Calculated properties

With r2SCAN, we obtain for Ba7TiN6 (space group No. 60) a distance to the next valence band of 0.00 eV.

With r2SCAN, we obtain for Na3PO3S (space group R3c) a distance to the next valence band of 0.00 eV.

With r2SCAN+rVV10, we obtain for Ba3ThSe7 (space group No. 44) a distance to the next valence band of 0.08 eV.

With r2SCAN+rVV10, we obtain for K6IBr3Cl2 (space group C2/m) a distance to the next valence band of 0.11 eV.

With r2SCAN+rVV10, we obtain for NbIBrCl2 (space group Immm) a distance to the next valence band of 0.21 eV.

With r2SCAN+rVV10, we obtain for SrCa3Se4 (space group No. 65) a distance to the next valence band of 0.00 eV.

Calculations on K3Ac2BiO6 (space group No. 12) with r2SCAN yield a distance to the next valence band of 0.44 eV.

Calculations on Rb2AgLuF6 (space group No. 225) with r2SCAN yield a distance to the next valence band of 0.00 eV.

With r2SCAN+rVV10, we obtain for Mg3HgTe4 (space group No. 215) a distance to the next valence band of 0.00 eV.

Calculations on SrB2Se4 (space group R-3) with r2SCAN+rVV10 yield a distance to the next valence band of 0.04 eV.

Calculations on GeS2F12 (space group No. 58) with r2SCAN+rVV10 yield a distance to the next valence band of 0.00 eV.

Calculations on C6H11BrO2 (space group No. 14) with r2SCAN+rVV10 yield a distance to the next valence band of 0.00 eV.